Simulation summary

compound	space group	case	method	remark	result
Fe7Co11	P4/mmm	(001) surface	DFT-r2SCAN	-	r²SCAN adsorption energy of O -0.96 eV
CoNi3Pd2(001)	C2/m	slab: large	DFT-r2SCAN	-	r²SCAN adsorption energy of O 0.91 eV
Ni43Au14Al2	P-3	(0001) surface, slab: large	DFT-r2SCAN	-	r²SCAN adsorption energy of O 2.81 eV; ΔE_ads(OOH) at the r²SCAN level 4.45 eV; r²SCAN adsorption energy difference ΔE_O − ΔE_OOH -1.64 eV
Co8Ir15Zn9(0001)	P3m1	-	DFT-r2SCAN	-	r²SCAN adsorption energy of O 0.11 eV; r²SCAN adsorption energy of N -0.73 eV; r2SCAN adsorption energy of N relative to that of O -0.84 eV
Cu2Ni2Te5Se	Pmmn	(100) surface, slab: large	DFT-r2SCAN	-	r²SCAN adsorption energy of O 1.69 eV; ΔE_ads(OH) at the r²SCAN level 0.34 eV; r²SCAN adsorption energy difference ΔE_O − ΔE_OH 1.34 eV
TiPd5Au4	Cmmm	(010) surface, slab: large	DFT-r2SCAN	-	r²SCAN adsorption energy of O 2.90 eV; ΔE_ads(OOH) at the r²SCAN level 4.50 eV; r²SCAN adsorption energy difference ΔE_O − ΔE_OOH -1.60 eV
Al4Co5Zn(001)	P4/mmm	-	DFT-r2SCAN	-	r²SCAN adsorption energy of O -1.13 eV; r²SCAN adsorption energy of N -1.48 eV; r2SCAN adsorption energy of N relative to that of O -0.35 eV
NiCu2Ag3Al2	P4/nmm	(001) surface, slab: large	DFT-r2SCAN	-	r²SCAN adsorption energy of O 1.52 eV
Co7Fe3(010)	Cmmm	slab: large	DFT-r2SCAN	-	r²SCAN adsorption energy of O -0.44 eV
Sc3Te4(100)	I-43m	-	DFT-r2SCAN	-	r²SCAN adsorption energy of O -1.99 eV; ΔE_ads(CO) at the r²SCAN level -0.80 eV; r²SCAN adsorption energy difference ΔE_O − ΔE_CO -1.19 eV
PPbS2Ta2(0001)	P-6m2	slab: large	DFT-r2SCAN	-	r²SCAN adsorption energy of O 1.07 eV
Au6Ni15Si(0001)	P3	slab: large	DFT-r2SCAN	-	r²SCAN adsorption energy of O 2.66 eV; ΔE_ads(OOH) at the r²SCAN level 4.44 eV; r²SCAN adsorption energy difference ΔE_O − ΔE_OOH -1.78 eV
Fe3GaRh2(001)	P4/mmm	-	DFT-r2SCAN	-	r²SCAN adsorption energy of O 0.93 eV
IrOs	R-3m	slab: large	DFT-r2SCAN	+0.04 eV on another face	r²SCAN adsorption energy of O -0.41 eV
Ni3Pt2Rh(001)	P2/m	-	DFT-r2SCAN	-	r²SCAN adsorption energy of O 0.86 eV
B2Fe3(201)	P4/mbm	slab: large	DFT-r2SCAN	-	r²SCAN adsorption energy of O -1.13 eV
Al2CoFe(111)	P4/mmm	-	DFT-r2SCAN	-	r²SCAN adsorption energy of O -1.06 eV; r²SCAN adsorption energy of C 2.00 eV; r2SCAN adsorption energy of C relative to that of O 3.05 eV
B2Mn6Si(111)	Immm	-	DFT-r2SCAN	-	r²SCAN adsorption energy of O -1.48 eV; r²SCAN adsorption energy of N -0.92 eV; r2SCAN adsorption energy of N relative to that of O 0.57 eV
PS4Sc5	Immm	-	DFT-r2SCAN	-	r²SCAN adsorption energy of O -1.03 eV